cubic RuTi (Pm-3m), Ag diffusion by exchange with a vacancy, substitutional on the Ru site, paired with V_Ru
functional: RPBE on r²SCAN geometries
remark: the same calculation in r2SCAN missed its lab check; an upper bound
E_a for diffusion at constant c_v: 3.58 eV

a 3-atom Al cluster on bare TiC(100), lowest heaped or upright form
functional: r²SCAN+rVV10
smallest Al-Al separation within the cluster: 2.57 Å
d_min to surface C: 1.95 Å
sum of the Bader charges of the cluster atoms: 1.38 e
μ_spin(cluster), Hirshfeld: 0.0 Bohr magnetons
adhesion energy relative to the free cluster frozen in its supported geometry (positive = bound): 5.01 eV

amorphous indium-gallium oxide (2:1 In:Ga), O atom (bonded to 2 In and 1 Ga at 1.87 to 2.23 Å), pristine structure from quench run 7
functional: LAK on r²SCAN geometries
remark: such values missed their lab check; a learned potential made the glass
C_Q(¹⁷O): 4.48 MHz

hydroxylated α-Al2O3(0001) surface with 5.1 terminal and 5.1 bridging OH groups per nm², O atom (bonded to H and C; accepting an H bond from O, donating an H bond to O) of intact adsorbed acetylacetone (enol), coverage = 0.73/nm2
functional: r²SCAN on r²SCAN+rVV10 geometries
remark: a bond of the surface opens
ground-state q_Bader(O): -1.26 e
QTAIM charge of O in the presence of the core hole, including the hole's charge: -0.76 e
change in adsorbate Bader electron population from the ground state to the core-hole state (overestimates electron transfer): 0.15

hydroxylated monoclinic ZrO2(-111), with 4.5 bridging OH per nm², O atom (in C9H17N2O3Zr; bonded to 2 O) of the adsorbed product of the step O-Zr(C5H5)(NMe2)2* + O3 → O-Zr(C5H5)(NMe2)(NMeCH2-OOOH)* (earlier: ZrCp(NMe2)3 binds at O-H and loses NMe2 as HNMe2), coverage 0.75 per nm²
functional: HSE06 ΔSCF on r²SCAN+rVV10 geometries
remark: not checked against measurements; the product may have lower forms; less sure, as electrons probably drifted into a level that the hole pulls down
O 1s CLS vs. O bonded to 2 O in gas-phase O3: -7.89 eV

4H-SiC (P63mc), Ga_Si-Cl_C complex, 4H polytype, charge +1, spin 1/2, on the hexagonal site of C and the hexagonal site of Si, about Cs symmetry, nucleus: Si with 3 C at 1.83 Å, 1 Cl at 2.47 Å and 3 Si at 2.62 to 2.63 Å, with the most spin
functional: hybrid DFT (HSE06)
remark: the isotropic part lacks core polarization
smallest-magnitude principal value of the ²⁹Si hyperfine tensor: -67.5 MHz
median-magnitude eigenvalue of A(²⁹Si): -67.6 MHz
largest-magnitude principal value of the ²⁹Si hyperfine tensor: -206 MHz

adsorbate-free Ru(0001) surface, ordered monolayer of the phosphonic acid C12H27O3P (R-PO(OH)2 → RPO3H* + ½ H2, R = dodecyl), Γ = 3.17 molecules nm⁻², 1/cell
functional: BEEF-vdW on rev-vdW-DF2 geometries
remark: this kind of calculation missed its lab check; such changes were mostly too negative
Φ_coated − Φ_uncoated: -1.89 eV

cubic ZrN (Fm-3m), (110)[1-10] shear loading, all other σ_ij = 0
functional: DFT (r2SCAN)
remark: past the first instability in r2SCAN
strain energy at 14% shear strain: 145.6 meV per atom
strain energy at 17.5% shear strain: 213.3 meV per atom
strain energy at 18.8% shear strain: 239.2 meV per atom
strain energy at 21% shear strain: 281.2 meV per atom
strain energy at 24.5% shear strain: 347.2 meV per atom